Within DFT (LDA), Ga4Sb3As (Cm) is found to have an enthalpy of formation of -0.2 eV per atom.
Within DFT-PBE, tetragonal Fe2Co2N (P4/mmm, #123) is found to have a cell volume per atom of 11 Å3/atom.